Calculated properties

Calculations on trigonal TiPtZn (P$\bar{3}$m1, No. 164) with r2SCAN yield an intraband plasma frequency of 2.98 eV, a root mean square (RMS) electron velocity on the Fermi surface of 4.16 ×10⁵ m/s, a figure of merit ρ$_{0λ}$ of 24.2 ×10⁻¹⁶ Ω m², a minimum plasma energy ħω_p of 2.45 eV, a maximum Drude plasma frequency of 3.21 eV and an electrical resistivity times electron mean free path (ρ·λ) for transport along the best axis of 21.4 ×10⁻¹⁶ Ω m².